Calculated properties

We ran PET-OMAD-S (machine-learned potential) on orthorhombic TiRuW₂N₄ (Amm2, orthorhombic) and found that its min. optical phonon freq. at Γ (imag. as negative) is -46.40 1/cm.
We ran PET-OMAD-S (machine-learned potential) on tetragonal CuAgAl₂Se₄ (I-4, tetragonal) and found that its K_0 is 65 GPa.
We ran MACE-MPA-0 (machine-learned potential) on orthorhombic Nb₅Mo (Cmmm, orthorhombic) (-3.6% uniaxial strain along [010]) and found that its min. optical phonon freq. at Γ (imag. as negative) is 129.7 1/cm.
When V2Mo (Fmmm) is calculated with LDA, the calculated bandgap energy is 0.00 eV.